Simulation summary

* tetragonal BaSrTi2O6(100) [perovskite (110)]/cubic Ge(110) interface, fit 2: r²SCAN+rVV10 work of separation 1.13 J/m², shortest distance across 1.90 Å, interface dipole -1.39 eV